Formula; Case; Theory; Remark; Core-level Mo 3d5/2 binding energy (from the Fermi level, calibrated to one measured line) [eV]; Core-level Mo 3d5/2 binding-energy shift (relative to the substrate's own line) [eV]
Mo(110), with half a layer of O in threefold hollows (2×1); "surface Mo atom (bonded to O and 10 Mo, and to O of the adsorbate; 1.1 Å below the adsorbate-free surface's top heavy atom) beside intact adsorbed MeSO3H, coverage 0.89 per nm²"; PBEsol ΔSCF on r²SCAN+rVV10 geometries; "its lab check passed, but had no case like this; at best metastable, as a reacted form is lower"; 228.16; 0.26